Within DFT-HSE06, substitutional Ru in Si-I (lowest-energy configuration for each charge state) is found to have a change in defect formation energy at -1.5% volumetric strain under hydrostatic deformation, charge state 0 of -28 meV, a change in defect formation energy at +1.5% volumetric strain under hydrostatic deformation, charge state 0 of 27 meV, a formation enthalpy change of the defect in charge state 0 with -2% equibiaxial strain in the (001) plane of -58 meV, a formation enthalpy change of the defect in charge state 0 with +2% equibiaxial strain in the (001) plane of 37 meV, a formation energy change ΔE_form of the defect in charge state 0 (uniaxial stress ∥ [110], -1% strain) of -12 meV and a formation energy change ΔE_form of the defect in charge state 0 (uniaxial stress ∥ [110], +1% strain) of 9 meV.

Within DFT-HSE06, substitutional Ca on the Al site in wurtzite AlN (lowest-energy configuration for each charge state) (remark: not checked against measurements) is found to have a ΔEf (q = +1, EF = E_VBM) at a hydrostatic volume change ΔV/V0 = -1.5% of 249 meV, a ΔEf (q = +1, EF = E_VBM) at a hydrostatic volume change ΔV/V0 = +1.5% of -245 meV, a formation energy at -2% (001) biaxial strain relative to the unstrained crystal, charge state +1, Fermi level at the valence band maximum of 330 meV, a formation energy at +2% (001) biaxial strain relative to the unstrained crystal, charge state +1, Fermi level at the valence band maximum of -375 meV, a formation enthalpy change of the defect in charge state +1 with uniaxial loading along [100] to -1% strain, preferred orientation, Fermi energy at the valence-band edge of 53 meV and a formation enthalpy change of the defect in charge state +1 with uniaxial loading along [100] to +1% strain, preferred orientation, Fermi energy at the valence-band edge of -66 meV.